AgPdTi2 in Fm-3m, No. 225 by PBEsol (remark: doubtful: the cell is unstable against strain in DFT) -> C11 128.6 GPa, C12 151.7 GPa, C44 37.68 GPa
MoTi2S2Se4 in P3m1, No. 156 by rev-vdW-DF2 -> average volume per atom 21 Å^3/atom
GaV3C in Pm-3m, No. 221 by r²SCAN -> near-Fermi-level density of states (DOS, window half-width ≈ 0.2 eV) 0.764 states/eV per atom, spin polarisation near the Fermi level 21.98 %, highest spin moment of any atom 0.829 μ_B
Ga2Al2NAs3 in P3m1 by HISS -> calculated band gap 0.3 eV
VMo2Se2Te4 in P3m1 by PBEsol -> total magnetic moment per atom 0.1 Bohr magnetons per atom
RbTaI6 in R-3m by HSE06 -> average electron effective mass 1.61 m0
Bi2NiMn6 in P-62m, No. 189 by PET-OMat-S (machine-learned potential) (remark: not the ground state) -> average volume per atom 18 Å^3/atom
CaAu2 in P6/mmm by OFR2 -> heat of formation -0.7 eV/atom
Ga3Al5Sb7As in R3m by M06-SX -> calculated band gap 0.9 eV
VKS2O8 in C2/m, No. 12 by LDA+U+SOC -> total magnetic moment per atom 0.2 Bohr magnetons per atom
GaCsSe3 in Cc, No. 9, shear strain of +4.5% between the [100] and [010] directions by PBEsol -> reciprocal of the direction-averaged inverse hole effective mass 1.302 m0, strain energy 1.662 meV atom⁻¹, stress in shear 0.354 GPa
SnHgCu2SeS2Te in Cm, No. 8 by PBEsol -> average volume per atom 24 Å^3/atom